Calculated properties

| formula | symmetry | case | theory | remark | result |
|---|---|---|---|---|---|
| Ag₂FeS₄Sn | I4̄2m | - | r2SCAN | without LO-TO splitting | highest zone-center phonon frequency 318 cm-1 |
| As₄Ga₅In | R3m | electrons in the conduction band | r²SCAN + SOC | The undoped crystal's own electrons and holes change the coefficient by 10 μV/K or more up to 10²¹ per cm³ at 300 K, up to 10²¹ at 600 K and up to 10²¹ at 900 K, and the second set's often at heavier doping and lower temperature too. Those values hang on the overlap, and on giving electrons and holes the same relaxation time. r2SCAN can close a real gap. HSE06 gives these bands no gap | Seebeck coefficient at 300 K (doping 1e+18 per cm³) -4 μV/K; Seebeck coefficient at 300 K (doping 1e+19 per cm³) -4 μV/K; Seebeck coefficient at 300 K (doping 1e+20 per cm³) -4 μV/K; Seebeck coefficient at 300 K (doping 1e+21 per cm³) -2 μV/K |